Computed values

## GeNb2GaSb2 (space group P-4m2, #115)
PET-OMat-S (machine-learned potential) results
Hill shear modulus: 68.40 GPa
Young's modulus E in the Hill approximation: 170.8 GPa
stiffness matrix element C11: 159.7 GPa
stiffness matrix element C12: 96.48 GPa
stiffness matrix element C13: 72.67 GPa
stiffness matrix element C33: 219.2 GPa

## Ca2GeTe3 (space group P-3m1, #164)
PBEsol results
Hill shear modulus: 28.00 GPa
Young's modulus E in the Hill approximation: 69.51 GPa
stiffness matrix element C11: 78.90 GPa
stiffness matrix element C12: 20.47 GPa
stiffness matrix element C13: 32.93 GPa